First-principles data

compound  space group  theory  remark  orientationally averaged effective hole mass (harmonic average) [m_0]
B4 N5 Sb1  I-4  PBEsol  doubtful: the gap is so narrow that the bands may be inverted  1.270
O3 Si1 Zn1  R32  PBEsol  doubtful  1.279